First-principles data

1. interstitial C at the Σ3 (112)[1-10] symmetric tilt grain boundary in L12 Al3Sc, solute coverage of one atom per 1.64 nm²: DFT-r2SCAN (remark: not checked against measurements) interstitial segregation energy from bulk Al$_{3}$Sc at the lowest-energy segregation site (negative if exothermic) -0.79 eV
2. interstitial C at the coincidence interface of Al3Sc(111) with N-terminated TiN(111), most stable interstitial site, one solute atom per 0.87 nm², matched at 1:4 surface cells, rotated by 0°, TiN strained by -3.4% and -3.4%: DFT-r2SCAN (remark: not checked against measurements; an idealized interface, with no sites tried inside the TiN) E$_{segr}$ vs interstitial solute in bulk Al$_{3}$Sc (<0 = bound) 0.09 eV